DFT results

## ordered K$_{0.75}$Na$_{0.25}$Cl (space group Cmmm, No. 65)
r2SCAN+D4 results
reciprocal of the direction-averaged inverse hole effective mass: 1.615 m_0

## InAl5N4P2 (space group R3)
TM results
reciprocal of the direction-averaged inverse hole effective mass: 0.778 m_0

## Al1 Cd2 O2 P1 (space group Cmc2$_{1}$, No. 36)
r2SCAN results
remark: doubtful
reciprocal of the direction-averaged inverse hole effective mass: 0.981 m_0

## Cs1 H2 K1 Pd1 (space group I4mm, No. 107)
mBJ results
reciprocal of the direction-averaged inverse hole effective mass: 2.222 m_0

## Ag2 H1 I1 Se1 (space group P2$_{1}$/m, No. 11)
r2SCAN results
reciprocal of the direction-averaged inverse hole effective mass: 0.489 m_0

## ordered CdS$_{0.25}$Te$_{0.375}$Se$_{0.375}$ (space group P1, No. 1)
HISS results
reciprocal of the direction-averaged inverse hole effective mass: 0.361 m_0
mixing enthalpy with respect to Pmn21 Cd$_{4}$SSe$_{3}$ and Pmn21 Cd$_{4}$STe$_{3}$: 6.708 meV atom⁻¹

## Au2 Ba4 O4 S4 Sr1 (space group Immm, No. 71)
PBEsol results
remark: doubtful
reciprocal of the direction-averaged inverse hole effective mass: 0.730 m_0

## ordered ZnS$_{0.5}$Se$_{0.25}$Te$_{0.25}$ (space group I-4, No. 82)
LDA results
reciprocal of the direction-averaged inverse hole effective mass: 0.299 m_0
VRH shear modulus G: 32.57 GPa
E$_{VRH}$: 85.10 GPa
elastic constant C$_{11}$: 100.5 GPa
elastic constant C$_{12}$: 59.08 GPa